First-principles data

C2H5LiS (space group P21/c)
functional: r2SCAN+rVV10
field gradient Vzz (Li): 0.137 ×10²¹ V/m²
field gradient's asymmetry (Li): 0.17
quadrupole coupling size (Li): 0.133 MHz
highest NQR line (Li): 0.067 MHz
field gradient Vzz (S): -22.7 ×10²¹ V/m²
field gradient's asymmetry (S): 0.86

Ga5Pd6Mg (space group Cmmm, #65)
functional: r2SCAN
field gradient Vzz (Mg): 0.12 ×10²¹ V/m²
field gradient's asymmetry (Mg): 0.34
quadrupole coupling size (Mg): 0.564 MHz
highest NQR line (Mg): 0.166 MHz

TiSb (space group P6_3/mmc, #194)
functional: r2SCAN
field gradient Vzz (Ti): -1.83 ×10²¹ V/m²
field gradient's asymmetry (Ti): 0.00
quadrupole coupling size (Ti): 10.9 MHz
highest NQR line (Ti): 2.34 MHz

CaZr4P6O24 (space group R-3, #148)
functional: r2SCAN
field gradient Vzz (Ca): -4.50 ×10²¹ V/m²
field gradient's asymmetry (Ca): 0.00
quadrupole coupling size (Ca): 4.44 MHz
highest NQR line (Ca): 0.951 MHz
field gradient Vzz (P): -1.13 ×10²¹ V/m²
field gradient's asymmetry (P): 0.73

AgO2F (space group C222_1, #20)
functional: r2SCAN
field gradient Vzz (Ag): 8.47 ×10²¹ V/m²
field gradient's asymmetry (Ag): 0.81
field gradient Vzz (O): 16.4 ×10²¹ V/m²
field gradient's asymmetry (O): 0.24
quadrupole coupling size (O): 10.2 MHz
highest NQR line (O): 3.01 MHz

SnAu3Sb (space group P2_1/m, #11)
functional: r2SCAN+rVV10
field gradient Vzz (Sn): -7.16 ×10²¹ V/m²
field gradient's asymmetry (Sn): 0.85
field gradient Vzz (Sb): -17.8 ×10²¹ V/m²
field gradient's asymmetry (Sb): 0.81
quadrupole coupling size (Sb): 234 MHz
highest NQR line (Sb): 63.7 MHz

Hf3Zr3AlSb2 (space group P-62m)
functional: r2SCAN
field gradient Vzz (Sb): 1.85 ×10²¹ V/m²
field gradient's asymmetry (Sb): 0.00
quadrupole coupling size (Sb): 24.3 MHz
highest NQR line (Sb): 7.30 MHz

Th3B2C3 (space group P2/m, #10)
functional: r2SCAN
field gradient Vzz (B): -2.20 ×10²¹ V/m²
field gradient's asymmetry (B): 0.23
quadrupole coupling size (B): 2.16 MHz
highest NQR line (B): 1.09 MHz

β-MgCl2 (space group P-3m1, #164)
functional: r2SCAN+rVV10
field gradient Vzz (Mg): 0.25 ×10²¹ V/m²
field gradient's asymmetry (Mg): 0.00
quadrupole coupling size (Mg): 1.19 MHz
highest NQR line (Mg): 0.356 MHz
field gradient Vzz (Cl): -2.23 ×10²¹ V/m²
field gradient's asymmetry (Cl): 0.00

Mn2NaRb3Br9 (space group P-3m1, #164)
functional: r2SCAN+U+rVV10
field gradient Vzz (Na): -0.13 ×10²¹ V/m²
field gradient's asymmetry (Na): 0.00
quadrupole coupling size (Na): 0.334 MHz
highest NQR line (Na): 0.167 MHz
field gradient Vzz (Mn): 0.56 ×10²¹ V/m²
field gradient's asymmetry (Mn): 0.00

Be4B6O12S (space group I-43m, #217)
functional: r2SCAN
field gradient Vzz (S): 0.00 ×10²¹ V/m²

Au3Ca2P (space group Pmm2, #25)
functional: r2SCAN
field gradient Vzz (P): -7.38 ×10²¹ V/m²
field gradient's asymmetry (P): 0.24

NbSmBa2O6 (space group Fm-3m, #225)
functional: r2SCAN
field gradient Vzz (Ba): 0.00 ×10²¹ V/m²
field gradient Vzz (Sm): 0.00 ×10²¹ V/m²
field gradient Vzz (Nb): 0.00 ×10²¹ V/m²
field gradient Vzz (O): -1.72 ×10²¹ V/m²
field gradient's asymmetry (O): 0.00
quadrupole coupling size (O): 1.06 MHz

ZrCu2TeSeS (space group C2/m, #12)
functional: r2SCAN
field gradient Vzz (Zr): 3.95 ×10²¹ V/m²
field gradient's asymmetry (Zr): 0.51
quadrupole coupling size (Zr): 16.8 MHz
highest NQR line (Zr): 4.82 MHz
field gradient Vzz (Te): -16.0 ×10²¹ V/m²
field gradient's asymmetry (Te): 0.65

Ba3Rb2Br8 (space group C2/m, #12)
functional: r2SCAN+rVV10
field gradient Vzz (Rb): 1.02 ×10²¹ V/m²
field gradient's asymmetry (Rb): 0.84
quadrupole coupling size (Rb): 3.30 MHz
highest NQR line (Rb): 1.84 MHz

GaIn4S6 (space group Cc, #9)
functional: r2SCAN+rVV10
field gradient Vzz (Ga): 2.40 ×10²¹ V/m²
field gradient's asymmetry (Ga): 0.25
quadrupole coupling size (Ga): 9.92 MHz
highest NQR line (Ga): 5.01 MHz